DFT results

* Ga3Al3Sb2PAs3 (space group Cm): optB88-vdW (remark: doubtful) average electron effective mass 0.21 m_e
* LaY3Ge2Mo2O16 (space group #5), under biaxial strain of -1.5% in the (010) plane: PBEsol (remark: doubtful) average electron effective mass 1.99 m_e